First-principles data

| Compound | System | Functional | Remark | Harmonic wavenumber [cm-1] | Harmonic wavenumber with D in place of H [cm-1] |
|---|---|---|---|---|---|
| α-cristobalite SiO2(101) with 4.9 single silanols per nm² | band of the Hf-O stretch of OH bonded to Hf (the lower in wavenumber of 2 such; one mode per cell) at the reacting site after the step O-HfCl2(OH)* + H2O → O-HfCl(OH)2* + HCl (earlier: HfCl4 binds at O-H and loses Cl as HCl, then H2O replaces the grafted group's Cl with OH, releasing HCl), 1.6 nm² cell | r²SCAN+rVV10 | such values missed their lab check in r2SCAN+rVV10; the product may have lower forms | 572 | 549 |